[r²SCAN+SOC] K2TaNbO6 (space group P4/mmm): volume = 12.7 Å³ per atom
[DFT-LDA] Sn3S4Se2 (space group Cm) (remark: doubtful: it includes the strain energy of another functional's geometry): energy relative to the C2/m order with 39% unlike pairs = 0.081 meV/atom
[SevenNet-l3i5 (machine-learned potential)] CoPt3Ni2 (space group C2/m), (001) in-plane biaxial strain of -1.5%: energy relative to the unstrained cell = 4.660 meV/atom, mean in-plane stress, positive in tension = -3.755 GPa
[PBE+D3(BJ)] ZrSnSe4 (space group P2/m), (100) in-plane biaxial strain of -3%: longest distance from Se to its first shell of neighbours = 2.772 Å, strain normal to the (100) plane = 3.352 %
[DFT (PBE)] Sn2PtSSe5, freestanding sheet, in-plane εxx = εyy = +3% (remark: doubtful): electron affinity = 4.67 eV
[DFT (PBE)] Lu2O3 (space group R-3c): density = 9.725 g/cm³, mean distance to the nearest neighbour = 2.183 Å, lattice constant a = 5.630 Å, lattice constant c = 14.85 Å, mean distance from the Lu site to its 6 nearest neighbours = 2.240 Å [experiment: Lu2O3 (Ia-3): density 9.42 g/cm³ (theoretical density)]
[DFT (PBE)] hexagonal MgB2: density of states within about 0.2 eV of the Fermi level = 0.235 states/eV per atom, mean Fermi velocity = 8.337 10⁵ m/s
[WC] ZrHf3O8 (space group Pmmm) (remark: doubtful: it includes the strain energy of another functional's geometry): energy of formation = -3.64 eV per atom
[GW (G0W0 from PBE)] Y2ZnO4 (space group R3m), (11-20) in-plane biaxial strain of -4.5%: calculated band gap = 3.65 eV
[DFT (PBE)] WO3 (space group P-421m): lattice constant a = 7.654 Å, lattice constant c = 3.919 Å, density = 6.708 g/cm³, mean distance to the nearest neighbour = 1.810 Å [experiment: WO3 (P21/c): density 7.16 g/cm³]
[DFT (PBEsol)] Sc5InN6 (space group Cmmm), under biaxial strain of -3% in the (001) plane, other dimensions fixed: energy relative to the unstrained cell = 36.75 meV/atom, mean in-plane stress, positive in tension = -18.46 GPa
[DFT (PBEsol)] Ba2PCl (space group R-3m), +1.5% biaxial strain in the (10-10) plane: strain normal to the (10-10) plane = -1.089 %